Calculated properties

compound & case & theory & length of the shortest iridium–iridium bond [angstrom] & longest Ir–Ir bond length [angstrom] & surface–adsorbate Ir–Cl bond length [angstrom] & surface–adsorbate Ir–Ta bond length [angstrom] \\
\hline
clean Ir(111) & surface Ir atom (bonded to 9 Ir, and to Cl and Ta of the adsorbate; 0.1 Å above the adsorbate-free surface's top heavy atom; one of 2 alike) beside intact adsorbed TaCl5, adsorbate coverage of 0.98 per nm² & r²SCAN+rVV10 & 2.70 & 2.81 & 2.43 & 2.91 \\